Q: What does r²SCAN+rVV10 + harmonic transition-state theory on rescaled rev-vdW-DF2 geometries and vibrations give for N diffusing outward at the Ru(10-11) surface (1.5 N atoms/nm², from the lowest-energy site at a depth of 2.15–4.3 Å to the lowest-energy site within 2.15 Å below the surface) (remark: the same calculation in rev-vdW-DF2 missed its lab check)?
A: The lg(k/s⁻¹) at 200 °C is -0.6, the lg(k/s⁻¹) at 300 °C is 1.7 and the lg(k/s⁻¹) at 400 °C is 3.4.

Task: estimate the BEEF-vdW + harmonic transition-state theory on rescaled rev-vdW-DF2 geometries and vibrations result for outward diffusion of F at the Mo(100) surface (the most weakly bound atom of an adsorbed layer of 10.1 F atoms/nm² (8 per cell), with the others left on the surface, from its most stable site up to 2.15 Å deep to that on the surface) (remark: not checked against measurements; a lower route may have been missed; the saddle leads to a state with another adatom moved; almost no barrier, so only a formal rate).
Answer: lg(k/s⁻¹) at 200 °C 12.9, lg(k/s⁻¹) at 300 °C 12.9 and lg(k/s⁻¹) at 400 °C 12.9

Task: estimate the r²SCAN+rVV10 + harmonic transition-state theory on rescaled rev-vdW-DF2 geometries and vibrations result for N ingress at the Sc-terminated (010) face of ScSi (b > a > c, N adlayer at 10.3 atoms nm⁻², 6 per cell, its weakest-bound atom from the most stable surface site to the most stable site no deeper than 2.15 Å, other adatoms left on the surface) (remark: not checked against measurements).
Answer: lg(k/s⁻¹) at 200 °C -5.7, lg(k/s⁻¹) at 300 °C -2.5 and lg(k/s⁻¹) at 400 °C -0.2

Q: What does rev-vdW-DF2 + harmonic transition-state theory give for outward diffusion of F at the Si/Ti-terminated TiSi(210) surface (axes b < c < a, the most weakly bound atom of an adsorbed layer of 5.1 F atoms/nm² (5 per cell), with the others left on the surface, from its most stable site 2.15 to 4.3 Å deep to that up to 2.15 Å deep) (remark: not checked against measurements)?
A: The lg(k/s⁻¹) at 200 °C is 3.6, the lg(k/s⁻¹) at 300 °C is 5.3 and the lg(k/s⁻¹) at 400 °C is 6.4.

Q: What does r²SCAN+rVV10 + harmonic transition-state theory on rescaled rev-vdW-DF2 geometries and vibrations give for outward diffusive transport of sulfur at the stepped (211)-oriented Rh surface (initial state: most stable subsurface site down to 2.15 Å, final state: most stable surface site, 1.4 S atoms nm⁻²) (remark: not checked against measurements; the slab may have a lower magnetic state; a host atom moved far off its site; rough, as the saddle is mainly a motion of other atoms; the saddle leads to a state with a displaced host atom)?
A: The lg(k/s⁻¹) at 200 °C is 10.8, the lg(k/s⁻¹) at 300 °C is 11.2 and the lg(k/s⁻¹) at 400 °C is 11.5.